{"compound": "orthorhombic SrPtO3 (strontium platinum oxide)", "space_group": "Pnma, orthorhombic", "method": "HSE06", "theoretical band-gap energy [eV]": 3.6}
{"compound": "hexagonal Ge9N10", "space_group": "P63/m, hexagonal", "method": "HSE06", "theoretical band-gap energy [eV]": 3.2}
{"compound": "In2Se3", "space_group": "Cc", "method": "HSE06", "theoretical band-gap energy [eV]": 1.5, "expt.": "In2Se3 (α): band gap 1.2 eV"}
{"compound": "rhombohedral Li4MgSb2 (lithium magnesium antimonide)", "space_group": "R-3m, rhombohedral", "method": "HSE06", "theoretical band-gap energy [eV]": 0.6}
{"compound": "monoclinic Zn30OTe24S5", "space_group": "Cm, monoclinic", "method": "HSEsol", "theoretical band-gap energy [eV]": 1.4}
{"compound": "triclinic Lu7HfW11SbO48", "space_group": "P1, triclinic", "method": "HSE06", "theoretical band-gap energy [eV]": 5.6}
{"compound": "orthorhombic Sr6Bi3O (strontium bismuth oxide)", "space_group": "Cmc21, orthorhombic", "method": "r2SCAN+rVV10", "theoretical band-gap energy [eV]": 0.0}
{"compound": "hexagonal LiMgOF", "space_group": "P-6m2, hexagonal", "method": "HSE06", "theoretical band-gap energy [eV]": 6.2}